harmonic transition-state theory on optB88-vdW//rev-vdW-DF2 gives cleavage of SiClCH2CHCH2* into CH2CHCH2* and SiCl* on IrSi(011) terminated by Si (axis convention b < a < c) (remark: the same calculation in rev-vdW-DF2 missed its lab check on barriers; no saddle was found on the path) a log10 of the forward rate coefficient in s⁻¹ at 200 °C of 7.1, a log10 of the forward rate coefficient in s⁻¹ at 300 °C of 8.7, a log10 of the forward rate coefficient in s⁻¹ at 400 °C of 9.7 and a log10(k_rev/s⁻¹) at 300 °C, per site at unit coverages of 9.5.
ωB97M-V//ωB97X-D3(BJ) gives gaseous CrO2 (name: chromium dioxide) (remark: unsure, as CCSD(T) disagrees; the double hybrid and the other functionals disagree) an adiabatic ionization energy of 9.87 eV.
RPBE//rev-vdW-DF2 predicts that the reaction Ru(acac)2(CO)* → Ru(acac)(CO)* + acac* on Ru(10-11) (acac: acetylacetonate) (remark: this method puts whole depositions too far uphill) has a reaction energy with each species adsorbed separately of -0.76 eV.
HSE06+D3(BJ)//r²SCAN+rVV10 gives a 4-atom Au cluster on bare Si(100), with buckled dimers (p(2×2)) (lowest form found, unreacted with the surface) (remark: the same calculation in r2SCAN+rVV10 missed its lab check; may include a change of the surface itself; rests on an intact structure that is metastable against reacting with the surface; the program warned about an electronic state) an energy gain per atom on clustering of isolated adatoms (positive if clustering is favorable) of -0.01 eV.
r²SCAN gives an O atom (bonded to 4 In; 3.03 Å from the defect) at an O vacancy holding one H (charge +1; as H on metal; the missing O was bonded to 2 In and 1 Ga; nearest metals Ga at 1.9 Å, In at 2.0 Å, In at 2.1 Å, Ga at 3.4 Å and In at 3.6 Å) in amorphous In-Ga oxide (In:Ga = 2:1) (remark: not checked against measurements; a learned potential made the glass; without the cell's charged background, about 0.2 eV higher per unit of positive charge; with the core hole its sign may differ) an initial-state contribution to the O 1s binding energy shift from the average over O atoms in the defect-free film of -0.22 eV and an initial-state contribution to the O 1s binding energy shift, referenced to the same atom with no defect present of 0.00 eV.
one-shot HSE06 on r²SCAN+rVV10 orbitals and geometries predicts that a free-standing (101) slab of polar orthorhombic (Pca21) ZrO2 with 8 cation layers (polar axis c, with 2 × (O replaced by 2 F) on each face per 37 Å² cell) (remark: this method missed its lab check; it may have no barrier to the lower form; only metastable; the k-mesh can miss a band edge) has an ionization energy from the bulk VBM at the positive polar surface of 8.54 eV and an ionization energy from the bulk VBM at the negative polar surface of 11.00 eV.
ωB97M-V//ωB97X-D3(BJ) predicts that gaseous GeCpMe3 (name: (cyclopentadienyl)trimethylgermane) (remark: not checked against measurements; the ion is at best metastable) has an adiabatic EA with the anion optimized to a complex of weakly interacting fragments of -0.53 eV.
r²SCAN+rVV10//rev-vdW-DF2 gives the reaction 3 Ir(C2H4)2Cp(g) + 1/2 Si2Cl6(g) + 3 H2(g) → Ir3Si(s) + 3 CpH(g) + 6 C2H4(g) + 3 HCl(g) (remark: this method missed its lab check, putting depositions too far uphill) a reaction energy (electronic) of 0.87 eV, a Gibbs reaction energy at 200 °C, all gases at 1 bar each of -3.64 eV, a Gibbs reaction energy at 300 °C, all gases at 1 bar each of -4.55 eV and a Gibbs reaction energy at 400 °C, all gases at 1 bar each of -5.44 eV.
r²SCAN with half a core hole predicts that an O atom (neighbours Ga at 1.82 Å (which has 5 O), Ga at 1.91 Å (5 O), Ga at 2.20 Å (6 O)) in amorphous form of Ga2O3 (defect-free, quenched sample 4, rearranged to a lower form, 1 eV broadening, energy scale calibrated to ZnO's measured peak) (remark: not checked against measurements; a learned potential made the glass) has an O K-edge absorption cross section at the 1st of 2 peaks of 1.31 Mb and an oxygen K-edge photoabsorption cross section at peak 2 of 2 of 0.78 Mb.
RPBE//rev-vdW-DF2 predicts that dissociation of adsorbed B2 into 2 adsorbed B atoms on Rh(211) (remark: not checked against measurements) has a reaction energy with each species adsorbed separately of -1.09 eV.
ωB97M-V//r²SCAN+rVV10 gives the reaction N-[C3H7Cl2Si]* + Ru(EtCp)2 → N-Ru(EtCp)* + [C3H7Cl2Si]EtCp (Ru(EtCp)2 = bis(ethylcyclopentadienyl)ruthenium) at a full inhibitor layer of trichloro(propyl)silane (bound by Si(nPr)Cl3 + H* → SiC3H7Cl2* + HCl; 2.6 per nm²), less one molecule per cell, on amorphous Si3N4, surface groups: 4.3 NH2/nm² + 4.3 NH/nm² (1.16 nm² cell) (remark: not checked against measurements; a spectator ligand has slipped on or left its metal; from a constrained structure, not a true saddle; its edge-sharing tetrahedra may be unusually reactive; one patch of a glass that a learned potential made; the slab has a lower form) a transition-state energy relative to the separated reactants of 3.30 eV and a surface reaction barrier starting from the adsorbed state of 4.19 eV.
LC-ωPBE-D3(BJ)/SMD//B3LYP-D4 gives the aqueous oxidation of the Ge-Si bond of GeH3-SiH3 (a cluster model of SiGe) by peracetic acid (3 further explicit waters, etchant at 1 mol/L, one-step oxidation) (remark: this method missed its lab check) a ΔGRC relative to isolated reactants (T = 25 °C) of 22.6 kJ/mol, a Gibbs energy of the transition state relative to the separated reactants (Ge-O forms, Si-O forms, Ge-Si breaks, O-O breaks and H transfer, 25 °C) of 131.8 kJ/mol and a relative free energy of the product complex (PC) at 25 °C, with the sum of the isolated reactants set to zero of -406.2 kJ/mol.
HSE06 gives wurtzite-type GaN with lutetium substituted on 16.7% of the cation sites (stress-free, one quasi-random Ga40Lu8N48 cell, single domain) (remark: not checked against measurements) a piezoelectric modulus e33 of 1.25 C/m², a piezoelectric modulus e31 of -0.50 C/m², a piezoelectric modulus e15 of -0.29 C/m² and an e31,eff of a substrate-clamped thin film of -0.98 C/m².
GGA-PBEsol predicts that the band of the Si-H stretch of SiH bonded to two Cl and O (one mode per cell) at the reacting site after the step O-H* + SiHCl3 → O-SiHCl2* + HCl on a-SiO2 with 4.1 surface OH sites per nm² (1.5 nm² cell) (remark: not checked against measurements; one small patch, and a learned potential made the glass; the product may have lower forms; rough, from few k-points) has an in-plane IR intensity per cell (x + y) of 35 km/mol.
transition-state theory on HSE06-D3(BJ)//r²SCAN+rVV10 gives the reaction [C4H9S]* + Ru(tmm)(CO)3 → [C4H9S]Ru(tmm)(CO)2* + CO (Ru(tmm)(CO)3 = tricarbonyl(trimethylenemethane)ruthenium) at a full inhibitor layer of butanethiol (bound by BuSH + OH* → C4H9S* + H2O; 3.3 per nm²) on a-HfO2 slab with 6.7 surface OH per nm² (1.19 nm² cell, gas at 10 Pa) (remark: not checked against measurements; an unconfirmed saddle; one patch of a glass that a learned potential made; with estimated vibrations) a log10(r_net / s⁻¹) per site at 150 °C, competing reactions neglected of -13.0, a log10(r_net / s⁻¹) per site at 250 °C, competing reactions neglected of -10.5 and a log10(r_net / s⁻¹) per site at 350 °C, competing reactions neglected of -8.8.
rev-vdW-DF2 on r²SCAN+rVV10 geometries gives the reaction Si-N + NH3 → Si-NH2 + H-N of one molecule with one Si-N bond in amorphous Si2N2O network (at one 1.75 Å bond picked as typical, with the attacked Si bonded to 4 N, and the leaving N to 3 Si at angles of 90° and 151° to the bond) (remark: barely checked against measurements; a learned potential made the glass; other bonds change too; probably about 0.2 eV too low, to judge by coupled cluster on molecules; the highest of 2 saddles; leaves out any barrier to the bond's final parting) a barrier height ΔE‡ relative to the infinitely separated molecule and glass of 2.88 eV.
optB88-vdW on rev-vdW-DF2 geometries predicts that an ordered monolayer of the phosphonic acid C12H27O3P (R-PO(OH)2 → RPO3H* + ½ H2, R = dodecyl) on bare TiN(100) (4.48 molecules per nm², 2 per cell) (remark: not checked against measurements) has an energy change per molecule on reaction of the gas with the uncoated surface (negative if energy is released) of -4.63 eV.
r²SCAN with HSE06 band edges gives Al-site Fe in α-alumina (remark: this method missed its lab check) a maximum stable charge state, q_max of 2 e and a q_min (lowest stable charge state) of -2 e.
r²SCAN predicts that calcium nickel nitride (P4_2/mmc, #131) (remark: not checked against measurements) has a ballistic-limit conductance per cross-sectional area, current crossing the (001) plane of 0.0654 ×10¹⁵ S/m², a ballistic-limit conductance per cross-sectional area, current crossing the (100) plane of 0.604 ×10¹⁵ S/m², a ballistic-limit conductance per cross-sectional area, current crossing the (110) plane of 0.736 ×10¹⁵ S/m², a ballistic-limit conductance per cross-sectional area, current crossing the (101) plane of 0.541 ×10¹⁵ S/m², a ballistic-limit conductance per cross-sectional area, current crossing the (111) plane of 0.695 ×10¹⁵ S/m² and a ballistic conductance per area, mean over all planes of 0.537 ×10¹⁵ S/m².
ωB97M-V without VV10//ωB97X-D3(BJ) predicts that gaseous HCOCl (name: formyl chloride) (remark: not checked against measurements) has an average static electronic dipole polarizability of 4.75 Å3.
r²SCAN gives S in place of Si at the (113) twin boundary in C54-phase TiSi2 (1.4 solute atoms per nm², with a the shortest axis and c the longest) (remark: not checked against measurements) a segregation energy from the same sort of site in bulk TiSi2 (negative if bound) at the most stable site of -0.32 eV.
a mean-field microkinetic model on RPBE//rev-vdW-DF2 (worse than guessing on published processes) predicts that thermal ALD of Ni2Si on Ni-terminated δ-Ni2Si(100) (axes b < a < c) from Ni(CH2CHCH2)Cp, then Si2H6 (doses: 10 Pa for 2 s then 100 Pa for 10 s, with 5 s purges) (remark: this model missed its lab check; growth from the precursor alone may be false; the precursor already loosens a ligand as it lands; the model has no sink for the precursor's carbon, so any that stays limits growth; saturation is unsure, as dense layers rebuild the surface; no growth of Ni2Si, with solid C favoured; that may be false, as this functional puts deposition too far uphill; not yet steady) has a net growth per cycle of nickel at a deposition temperature of 100 °C of 0.021 atoms/nm² and a net growth per cycle of silicon at a deposition temperature of 100 °C of 0.042 atoms/nm².
optB88-vdW//rev-vdW-DF2 predicts that the ε-TaN(10-11) surface reaction N2H4(ad) + F(ad) → NH2NH(ad) + HF(ad) (N termination) (remark: the same calculation in rev-vdW-DF2 missed its lab check; a reactant or product has no intact minimum) has a reaction barrier referenced to the separately adsorbed reactants of 1.85 eV.
B2GP-PLYP-D3(BJ)//ωB97X-D3(BJ) predicts that the gas-phase electron-impact dissociative ionization IrO2F + e⁻ → F⁺ + IrO2 + 2e⁻ (remark: not checked against measurements) has a 0 K thermochemical threshold energy of 21.50 eV.
harmonic transition-state theory on r²SCAN+rVV10//rev-vdW-DF2 gives the reaction Co(iPr-amd)* → Co(CH3CH(CH2)NC(CH3)NCH(CH3)CH3)* + H* on Co/Si-terminated CoSi(100) (iPr-amd: N,N'-diisopropylacetamidinate) (remark: the same calculation in rev-vdW-DF2 missed its lab check on barriers; the energy of spin polarization is rev-vdW-DF2's; the slab's lower magnetic state isn't used) a log10 of the forward rate coefficient in s⁻¹ at 200 °C of 4.7, a log10 of the forward rate coefficient in s⁻¹ at 300 °C of 6.3, a log10 of the forward rate coefficient in s⁻¹ at 400 °C of 7.4 and a log10(k_rev/s⁻¹) at 300 °C, per site at unit coverages of 4.9.
r²SCAN predicts that a Zr atom (bonded to 5 O at 2.05 to 2.14 Å and 1 N at 2.13 Å; 2.1 Å into the amorphous ZrO2 from the electrode's outer plane) in a stack of amorphous ZrO2 film with TiN(001) top and bottom electrodes (remark: one small model of the interface; the stack has a lower, rebuilt form) has a ground-state QTAIM charge of Zr of 2.49 e and an electron gain on the core-hole atom in bands within about 1 eV of the Fermi level of 0.75.
r²SCAN predicts that the N_O defect in a-In-Ga-Zn-O with a cation ratio of In:Ga:Zn = 3:1:2 (at an O site originally bonded to Zn at 1.94 Å, Ga at 1.95 Å, Zn at 2.06 Å, In at 2.24 Å) (remark: a learned potential made the glass; not checked against measurements, and a related check on crystals missed; one site in one model; may include the glass's own relaxation) has a (+/−) transition level above the valence band of 0.41 eV.
LAK on r²SCAN geometries gives monoclinic β-Ga2O3 (C2/m) with 2.5% of the Ga atoms replaced by Ce (9.5×10²⁰ cm⁻³) (periodic array of neutral dopants, site beside 6 O, at the undoped r2SCAN lattice, no spin-orbit coupling) (remark: not checked against measurements; dopant states pin the Fermi level, so the carrier count is an estimate) a rigid-band Fermi level above the CBM of the pristine host at the same electron density of 0.475 eV and a DOS(EF) of the pristine host under equivalent rigid-band electron doping of 8.7e+20 per eV per cm³.
r²SCAN + a wind-force scattering model predicts that the impurity-diffusion jump of one ruthenium atom into a neighboring copper vacancy in copper (Fm-3m, #225) (2.53 Å jump with fractional vector 0, 0.5, 0.5) (remark: this method missed its lab check; not relaxed in its magnetic state) has an electron-wind parameter K = ρZ_wind for I ∥ jump vector, counted negative when the wind drives the atom along the electron flow of -610 μΩ-cm.
harmonic transition-state theory on RPBE//rev-vdW-DF2 gives the reaction Ti(CH3CH(CH3)O)(CH3C(CH3)O)* → Ti(CH3CH(CH3)O)* + CH3C(CH3)O* on Al-terminated γ-TiAl(110) a log10(k_rev/s⁻¹) at 300 °C, per site at unit coverages of 4.7.
RPBE on rescaled rev-vdW-DF2 geometries gives O diffusion toward the bulk at the Ir(111) surface (the most weakly bound atom of an adsorbed layer of 10.3 O atoms/nm² (6 per cell), with the others left on the surface, from its most stable site on the surface to that up to 2.15 Å deep) (remark: not checked against measurements; the saddle leads to a state with a displaced host atom) an energy barrier for the entire pathway, neglecting zero-point vibrational energy of 2.22 eV.
r²SCAN gives a Ga atom (bonded to 5 O; to 4 O without the defect; 2.58 Å from the defect) at interstitial H (charge -1; as H on metal; nearest metals In at 1.9 Å, In at 2.0 Å, Ga at 2.6 Å, In at 2.9 Å and Ga at 3.4 Å) in amorphous In-Ga-O with In:Ga = 1:1 (remark: such values missed their lab check; a learned potential made the glass; usually not the lowest form at this charge; includes a lasting rearrangement of the glass) a gallium-71 quadrupolar coupling C_Q of -9.9 MHz and a η (EFG) of 0.43.